Simulation summary

Crystal; Symmetry; Case; Theory; Remark; Result
Pd4CuIn5; #156; -; LDA; -; electronic density of states near the Fermi level (within about 0.2 eV) 0.442 states/eV per atom
ZrTa6Nb2; #164; -; SCAN+rVV10; -; electronic density of states near the Fermi level (within about 0.2 eV) 1.304 states/eV per atom
V2RhPd; P4/mmm; -; HSE; -; "electronic density of states near the Fermi level (within about 0.2 eV) 0.664 states/eV per atom; mean Fermi velocity ⟨v_F⟩ 5.081 10⁵ m/s"
YRu2Li3; #191; -; WC; -; "electronic density of states near the Fermi level (within about 0.2 eV) 0.892 states/eV per atom; highest spin moment of any atom 0.001 μ_B"
MgTaPt2; #225; -; HSE; -; "electronic density of states near the Fermi level (within about 0.2 eV) 0.516 states/eV per atom; mean Fermi velocity ⟨v_F⟩ 6.267 10⁵ m/s"
TaPt3; #221; -; optB88-vdW; -; "electronic density of states near the Fermi level (within about 0.2 eV) 1.326 states/eV per atom; mean Fermi velocity ⟨v_F⟩ 2.481 10⁵ m/s"
WIrO4; #65; +1% biaxial strain in the (100) plane, other dimensions held; GGA-PBEsol; -; "electronic density of states near the Fermi level (within about 0.2 eV) 0.283 states/eV per atom; ΔE vs. the undeformed cell 4.379 meV atom⁻¹; average of the two in-plane principal stresses (tension taken as positive) 6.680 GPa"
Hf2V3Os; #166; -; BEEF-vdW; doubtful: the average over energy may be far from the value at the Fermi level itself, and can even change the other way; electronic density of states near the Fermi level (within about 0.2 eV) 0.947 states/eV per atom